1. amorphous SiO2 surface with OH at an areal density of 4.1 nm⁻², C atom (in C2H7NSi; bonded to 3 H and N; one of 2 alike) of the adsorbed product of the step O-H* + O-SiH(NMe2)2* → (O)2SiH(NMe2)* + HNMe2 (earlier: SiH(NMe2)3 binds at O-H and loses NMe2 as HNMe2), 0.69 nm⁻² coverage: r2SCAN ΔSCF on r2SCAN+rVV10 geometries (remark: not checked against measurements; one small patch, and a learned potential made the glass; the surface is metastable, as it has a lower form; the product may have lower forms) E_B(C 1s) − E_B(C 1s, C bonded to 3 H and N in gas-phase SiH(NMe2)3) 0.30 eV
2. w-aluminum nitride, Zr-Sc pair (Zr_Al–Sc_Al), charge 0, spin 1/2, about C1 symmetry, nucleus: Al with 4 N at 1.88 to 1.89 Å, 5.31 Å from the atom with the most spin: DD-PBE0 on HSE06 geometries (remark: the isotropic part lacks core polarization) a_iso(²⁷Al) 15.0 MHz, axial part b of the aluminum-27 hyperfine interaction (A∥ = A_iso + 2b) 0.73 MHz
3. Ti-doped polar orthorhombic Hf0.25Zr0.75O2 (Pca2₁) with Ti on 3.12% of cation sites, fully relaxed Zr24Hf7TiO64 supercell, one special quasi-random structure: r2SCAN+rVV10 (remark: not checked against measurements) ε_∞ (mean) 5.05
4. interstitial C at the asymmetric 35.4° grain boundary (1 -4 1)/(-11 -4 5) (Σ27) in fcc Ir, site ranked 47 of 148 from the most stable by a learned potential, 1.06 solute atoms per nm²: PBEsol + Landauer transport (remark: the same calculation in r2SCAN missed its lab check on pure metals' clean boundaries) added area-specific resistance vs. the undoped boundary 0.057 fΩ m², resistance–area product (RA) 0.668 fΩ m², ⟨R⟩ for electrons impinging from the (1 -4 1) grain 58.1 %, ⟨R⟩ for electrons impinging from the (-11 -4 5) grain 57.4 %, area-normalised Landauer conductance, G/A 0.8657 ×10¹⁵ S/m²
5. wurtzite gallium nitride (P63mc), Ga-Cd pair (Ga_i–Cd_Ga), charge 0, atom: N with 3 Ga at 1.90 Å and 1 Cd at 2.12 Å, 2.1 Å from the defect: HSE06 ΔSCF on r2SCAN geometries (remark: such values missed their lab check) N 1s core-level binding energy shift from the defect-free crystal -0.52 eV
6. polar orthorhombic (Pca21) ZrO2 with Mg on 3.12% of the cation sites, compensating vacancies on 1.56% of the O sites and uncompensated vacancies on 1.56% of the O sites, stress-free, one quasi-random Zr31MgO62 cell, single domain, axis 1 the long one and 3 along the polarization as counted from fluorite: LDA (remark: not checked against measurements) elastic constant C44 77 GPa, elastic constant C55 83 GPa, elastic constant C66 115 GPa
7. aqueous [Ce(SO4)(H2O)7]²⁺ ion, tricapped trigonal prismatic, singlet, ligand bound by 2 sulfuryl O; ligand, in any protonation state: sulfate: B3LYP-D4/C-PCM with no outer waters shortest bond length from Ce to the ligand's sulfuryl O 2.323 Å, longest bond length from Ce to the ligand's sulfuryl O 2.353 Å, shortest cerium–water bond length 2.462 Å, longest Ce–water bond distance 2.499 Å
8. gas-phase dissociation HfCpBr2 → HfBr2 + Cp: CCSD(T)//ωB97X-D3(BJ) (remark: not checked against measurements) ΔE_diss(0 K) 4.70 eV
9. clean c(4×4)β-reconstructed AlAs(001) surface, reaction H2S(g) → SH* + H* (dissociative adsorption) at the two atoms of one dimer (bare As and bare As), centre dimer within its dimer block, A = 1.28 nm²: transition-state theory on RPBE//r2SCAN+rVV10 (remark: r2SCAN+rVV10 missed its lab check on barriers) log10 reaction rate (s⁻¹ per free site, from the gas, 1 Torr, 400 °C) -8.3, log10 reaction rate (s⁻¹ per free site, from the gas, 1 Torr, 550 °C) -6.2, log10 reaction rate (s⁻¹ per free site, from the gas, 1 Torr, 700 °C) -4.7
10. non-crystalline In-Zn oxide of metal composition In:Zn = 1:5, O atom (bonded to 4 Zn; 3.62 Å from the defect) at interstitial H (charge -1; as a hydroxyl; nearest metals Zn at 2.4 Å, Zn at 2.4 Å, Zn at 2.7 Å, Zn at 2.7 Å and Zn at 3.0 Å): LAK on r2SCAN geometries (remark: such values missed their lab check; a learned potential made the glass; it may ionize in a larger cell; metals trap two of the electrons, and in HSE06 such forms are almost never as stable as charge +1; includes a lasting rearrangement of the glass) C_Q (e²qQ/h) of ¹⁷O -1.47 MHz
11. adsorbate-free Ni(111) surface, ordered monolayer of the sulfonic acid C4H10O3S (R-SO3H → RSO3* + ½ H2, R = butyl), 3.21 × 10¹⁴ molecules/cm², 1 per cell: rev-vdW-DF2 (remark: not checked against measurements) reaction energy per molecule relative to the uncoated surface and gas-phase molecules (negative = favorable) -1.39 eV, ΔE_rxn per unit area (vs uncoated surface + gas, negative if exothermic) -4.5 eV/nm², work function of the bare surface 5.36 eV
12. one Na atom adsorbed on Si(111) with each topmost Si atom capped by a single F: transition-state theory on PBEsol with r2SCAN+rVV10's prefactor (remark: the same calculation in r2SCAN+rVV10 missed its lab check on barriers; an idealized termination) adatom hop rate per path along the easy diffusion direction at 25 °C 2.7e+09 s⁻¹, adatom hop rate per path along the easy diffusion direction at 100 °C 1.1e+10 s⁻¹, adatom hop rate per path along the easy diffusion direction at 250 °C 5.9e+10 s⁻¹, adatom hop rate per path along the easy diffusion direction at 400 °C 1.5e+11 s⁻¹
13. ordered Hf0.5Zr0.5O2 (Pc), H-Ta pair (H_i–Ta_Hf), ordered alloy, ground-state structure in each charge state: HSE (remark: the supercell may bias an open shell's anisotropy; a charge isn't stable at this strain; not checked against measurements) strain-induced shift in formation energy under +2% in-plane biaxial strain on (001), q = -1, E_F = E_VBM 74 meV
14. luzonite Ga3AlAs4 (P-43m), Ge on As's site, an ordered alloy: HSE (remark: not checked against measurements) maximum stable charge state, q_max 0.00 e, lowest stable charge state -1 e
15. reaction Cu(CF2C(O)CHC(CF3)O)(cod)* → Cu(CF2C(O)CHC(CF3)O)* + cod* on Al/Cu-terminated η2-CuAl(001) (axes b < c < a), cod: 1,5-cyclooctadiene: harmonic transition-state theory on rev-vdW-DF2 (remark: this method missed its lab check on barriers; only an estimate, as no saddle converged) log10 k_f(200 °C) in s⁻¹ 3.5, log10 k_f(300 °C) in s⁻¹ 5.1, log10 k_f(400 °C) in s⁻¹ 6.3, 300 °C reverse rate constant per site at unit coverages, log10(k/s⁻¹) 1.0
16. InN (space group P6_3mc) doped with 8.9×10²⁰ cm⁻³ of Si replacing 2.78% of the In atoms, periodic neutral impurities, r2SCAN lattice of the undoped host, spin-orbit coupling neglected: TASK on r2SCAN geometries (remark: not checked against measurements) ΔE_VBM (doped minus undoped, host cores aligned) -0.033 eV, band-unfolding weight of the VBM state 89 %, silicon character of the valence band edge 0.1 %, conduction-band shift ΔE_c relative to the undoped crystal, aligned at the host cores -0.070 eV, remaining spectral weight at the bottom of the conduction band 99 %, Si-projected weight of the conduction-band edge 0.9 %
17. HfO2(-111) in its monoclinic phase, terminated by 2.3 terminal and 2.3 bridging OH per square nanometre, with OH then replaced by F at a density of 3.1 per square nanometre, recoil ejection of Hf from the surface, kick along the outward normal to the Hf atom, which has 6 Hf-O and 1 Hf-F bonds to the surface and lies 2.01 Å below the highest atom, 1.31 nm² cell at 0 K, one trajectory after a recoil of 24.01 eV, the departing fragment being the kicked atoms with any ligands that hung on them, less any that have broken away: r2SCAN molecular dynamics largest surface-ward force on the departing fragment 8.37 eV/Å, fragment rise at F_max 2.00 Å
18. In-Ga-Zn oxide (amorphous, 2:3:1 metal atomic ratio), Ga atom (neighbours O at 1.79, 1.84, 1.88 and 1.89 Å; nearest metal Ga at 2.96 Å; 1.93 Å from the defect) at an O vacancy (charge +2; the missing O was bonded to 1 In and 2 Ga; nearest metals Ga at 1.9 Å, Ga at 2.3 Å, In at 2.5 Å, In at 3.0 Å and Ga at 3.2 Å): HSE06 on r2SCAN geometries (remark: such values missed their lab check; a learned potential made the glass) gallium-71 quadrupolar coupling C_Q 20.3 MHz, EFG tensor asymmetry 0.41
19. short-circuited Ru(0001)/HfO2(111)/Ru(0001) capacitor with a polar Pca2_1 film, 6 cation planes thick, hcp Ru strained to fit the film, abrupt single-domain model, polarization counted from cubic fluorite, with 1/2 O added and 1/2 H added for each outermost cation at its top interface, polarized toward the top interface: LDA on r2SCAN+rVV10 geometries (remark: not checked against measurements) change in the top electron barrier on going from the stoichiometric to the off-stoichiometric interface 0.03 eV
20. ZrSSe (Se-Zr-S from the top) on SnSe2 in the AbC CbA stacking, stacking order: bottom → top, anions: uppercase, in-plane lattices: strained to match: r2SCAN+rVV10 (remark: not checked against measurements) relative stacking energy (AbC AcB set to zero) 63.36 meV per unit cell, vertical separation between the closest atomic planes of neighboring layers 3.694 Å, change in electrostatic potential from the bottom vacuum to the top vacuum -147.5 mV
21. non-crystalline In-Zn oxide of metal composition In:Zn = 1:3, In atom (bonded to 5 O; 3.54 Å from the defect) at an O vacancy with one H 3.0 Å away (charge -1; as H on metal; the missing O was bonded to 1 In and 3 Zn; the metals nearest to the vacant site are Zn at 1.4 Å, Zn at 1.5 Å, In at 2.1 Å, Zn at 2.5 Å and Zn at 3.2 Å): r²SCAN (remark: not checked against measurements; a learned potential made the glass; it may ionize in a larger cell; metals trap two of the electrons, and in HSE06 such forms are almost never as stable as charge +1; without the cell's charged background, about 0.2 eV higher per unit of positive charge; with the core hole its sign may differ) In 1s binding energy shift without final-state effects, relative to the In average in the defect-free film -0.41 eV, initial-state chemical shift of the In 1s XPS binding energy from the same atom's defect-free value -0.06 eV
22. the gas-phase protolysis MoO2Br2 + PH3 → MoO2(PH2)Br + HBr: transition-state theory with Eckart tunneling on ωB97M-V//ωB97X-D3(BJ) (remark: this method missed its lab check on rates) log10 of the ratio of reaction rate to collision rate at 100 °C in the high-pressure limit -21.4, log10 of the ratio of reaction rate to collision rate at 200 °C in the high-pressure limit -17.7, log10 of the ratio of reaction rate to collision rate at 300 °C in the high-pressure limit -15.3, log10 of the ratio of reaction rate to collision rate at 400 °C in the high-pressure limit -13.5
23. hafnium diboride (P6/mmm), AlB2-type, (10-10)[-12-10] shear, other stress components relaxed: r²SCAN (remark: not checked against measurements) shear strain (engineering) at peak stress 21 %
24. the gas-phase dissociative ionization e⁻ + Y(NCO)3 → Y(NCO)2⁺ + NCO + 2 e⁻: B2GP-PLYP-D3(BJ)//ωB97X-D3(BJ) (remark: not checked against measurements) thermodynamic energy threshold E_thr at 0 K 11.79 eV
25. C_Si near the 4H-SiC(11-20)/SiO2 interface, 0.6 Å into the amorphous SiO2 from interface 2, at a site bonded to 1 C + 3 O, Fermi level at the VBM of 4H-SiC, against graphite and Si: r²SCAN (remark: one site in one model; involves a charge that breaks a bond of the interface's own; not checked against measurements) formation energy (q = -1) 7.41 eV
26. transition state for gas-phase ligand exchange between W(CH3)6 and Zn(C2H5)2 to give W(C2H5)(CH3)5 and Zn(C2H5)(CH3), singlet pathway, elementary step 1 of 2: ωB97X-D3(BJ) imaginary frequency magnitude 120 1/cm, q_Hirshfeld (first reactant fragment) 0.04 e
27. SiC (F-43m), Cr on Si's site at the C core of the 90° Shockley partial, Burgers vector 1/6⟨112⟩, line along ⟨110⟩, glide plane (111), core structure: glide set, with the double-period reconstruction, one defect per 12.3 Å of line: r²SCAN nearest-neighbour distance of Cr in the bulk, charge state 0 1.95 Å, net charge on the chromium atom from Löwdin population analysis, for the bulk defect with total charge 0 1.10 e, local magnetic moment of Cr in the bulk host, charge state 0 (Hirshfeld partitioning) 1.93 μB, defect-induced volume change upon relaxation in the bulk, charge 0 2.9 Å³
28. uncovered β-Ga2O3 (010) surface, ordered monolayer of the carboxylic acid C9H18O2 (R-COOH → RCOO* + H*, R = octyl, H* on a surface anion), 2.91 × 10¹⁴ molecules/cm², 2 per cell: r2SCAN+rVV10 on rev-vdW-DF2 geometries (remark: not checked against measurements; the uncoated surface has a lower, rebuilt form) reaction energy per molecule relative to the uncoated surface and gas-phase molecules (negative = favorable) -3.43 eV
29. supported Sn_2 cluster on θ-TaN(0001) terminated by a complete NH layer at the next N positions, not reacted with the substrate: RPBE (remark: the same calculation in r2SCAN+rVV10 missed its lab check; an idealized termination) heaped or upright minus flat-lying energy difference 0.05 eV
30. dissociation of adsorbed TiCl4 into adsorbed TiCl3 and Cl on the Si-terminated C54-TiSi2(111) surface precovered with 3.7 N(CH3)2/nm², slab cell with a surface area of 1.36 nm²: harmonic transition-state theory on r2SCAN+rVV10//rev-vdW-DF2 (remark: the same calculation in rev-vdW-DF2 missed its lab check on clean surfaces' barriers; the surface itself rearranges; the layer rearranges into a higher form than its reference, and a lower one may exist; may be too fast, as any rise to the separated fragments isn't counted) log10 k_f(200 °C) in s⁻¹ -1.6, log10 k_f(300 °C) in s⁻¹ 0.6, log10 k_f(400 °C) in s⁻¹ 2.1, log10 of the reactive sticking coefficient at 300 °C, neglecting site blocking by the layer -8.6
31. hafnon (hafnium silicate), Y-P pair (Y_Hf–P_Si), charge 0, atom: P with 4 O at 1.53 to 1.55 Å, part of the defect: r2SCAN ΔSCF (remark: such values missed their lab check, which had only other elements) P 2p core-level shift with respect to P_Si in the +1 charge state -0.44 eV, P 2p initial-state CLS vs. P_Si (q = +1) -0.47 eV, final-state contribution to the P 2p core-level shift relative to P on the Si site in charge state +1 0.03 eV
32. gaseous Se(OH), name: hydroxoselenium: binary-encounter-Bethe (BEB) theory on Hartree-Fock orbitals with an ωB97M-V threshold (remark: this method missed its lab check) peak total electron-impact ionisation cross-section 5.68 Å²